Calculated properties

## a free-standing (101) film of 8 cation layers cut from polar orthorhombic (Pca21) Hf0.5Zr0.5O2, polar axis c, Hf and Zr in alternate planes, with 1 × (O replaced by 2 Cl) on each face per 37 Å² cell
r²SCAN+rVV10 results
remark: not checked against measurements; it may have no barrier to the lower form; only metastable
mean cation–anion bond length in cation layer 7 (numbered from the positively polarized face): 2.120 Å
mean cation–anion bond length in cation layer 8 (numbered from the positively polarized face): 2.175 Å